Compound  Space group  Theory  Remark  Formation energy from the elements [eV/atom]
InCuSr$_2$O$_3$Te  P4/nmm  GGA-PBEsol  -  -1.8
PtV$_5$  Cmmm  r²SCAN  -  -0.3
Zn$_4$Be$_2$S$_2$Te$_3$Se  C2  vdW-DF3-opt1  doubtful: it includes the strain energy of another functional's geometry  -0.6
NiYC$_2$  Amm2  DFT-LDA  -  -0.4